First-principles data

Nb₄Pt₅Sn₅ (P1), Zn dopant on a Pt site (7-fold site), substituted fraction x = 1/10 by DFT (PBEsol) (remark: doubtful: the moment doesn't fit the electron count, so bands are partly filled on this k-mesh) -> calculated widest gap near the Fermi level 0.624 eV, calculated gap between filled and empty levels 0.000 eV
GdH2O2Cl (P21/m), Hf substituting for Gd, 1 in 4 by DD-PBE0 (remark: doubtful: the result may owe much to the strain of another method's geometry) -> calculated widest gap near the Fermi level 5.131 eV, calculated gap between filled and empty levels 1.378 eV
CaB₂H₈ (P4₂/m), Y dopant on a Ca site, substituted fraction x = 1/4 by HLE16 -> calculated widest gap near the Fermi level 4.577 eV, calculated gap between filled and empty levels 0.742 eV
BeAg₂I₄ (I4̄2m), Br dopant on an I site, x_Br = 5% by DFT (PBEsol) -> calculated widest gap near the Fermi level 2.354 eV, calculated gap between filled and empty levels 2.354 eV
WMo₃Se₆Te₂ (Cm), As dopant on a Se site (site 1 of 3), substituted fraction x = 1/12 by hybrid DFT (HSE06) -> calculated widest gap near the Fermi level 0.662 eV, calculated gap between filled and empty levels 0.000 eV
cinnabar (mercury(II) sulfide) (P3₂21) by HSE06+D3 -> calculated widest gap near the Fermi level 2.580 eV, calculated gap between filled and empty levels 2.580 eV; vs experiment: band gap = 2.0 eV (red form)
orthorhombic caesium lead chloride (Pnma), Al dopant on a Pb site, x_Al = 12.5% by hybrid DFT (HSE06) -> calculated widest gap near the Fermi level 2.498 eV, calculated gap between filled and empty levels 0.000 eV
Mg₅ZnO₆ (R3) by MS1 -> calculated widest gap near the Fermi level 3.374 eV, calculated gap between filled and empty levels 3.374 eV
Na₂HOBr (P2₁/m), neutral vacant H site, periodic cell with 30 atoms by DFT (r2SCAN) -> calculated widest gap near the Fermi level 2.401 eV, calculated gap between filled and empty levels 1.754 eV
SiN2 (Pa-3) by DFT (r2SCAN) -> calculated widest gap near the Fermi level 5.763 eV, calculated gap between filled and empty levels 5.763 eV
ordered SnS₀.₅Se₁.₅ (Pmn2₁), neutral vacant Sn site (next to 2 S and 4 Se), periodic cell with 24 atoms by sX-LDA -> calculated widest gap near the Fermi level 0.566 eV, calculated gap between filled and empty levels 0.566 eV
TiI2O7 (Cmc21), Se substituting for O (site 1 of 4), 1 in 28 by DFT (r2SCAN) -> calculated widest gap near the Fermi level 1.481 eV, calculated gap between filled and empty levels 1.481 eV
BeCd3O4 (Pmn21), Bi substituting for Cd (site 2 of 2), 1 in 12 by hybrid DFT (HSE06) -> calculated widest gap near the Fermi level 1.742 eV, calculated gap between filled and empty levels 0.000 eV
IrS₂O₈ (C2/m), Cl dopant on an O site (site 1 of 3), substituted fraction x = 1/24 by r2SCAN50 (remark: doubtful) -> calculated widest gap near the Fermi level 4.106 eV
In₂GaAl₅N₈ (Cm), Y dopant on an In site (site 1 of 2), substituted fraction x = 1/4 by evGW0@PBEsol -> calculated widest gap near the Fermi level 3.381 eV, calculated gap between filled and empty levels 3.381 eV
copper zinc tin selenide (I4̄2m), Zr dopant on a Sn site, substituted fraction x = 1/5 by r2SCAN+D3(BJ) -> calculated widest gap near the Fermi level 0.303 eV, calculated gap between filled and empty levels 0.303 eV; vs experiment: undoped Cu2ZnSnSe4 (kesterite, I-4): band gap = 1.0 eV (approximate value)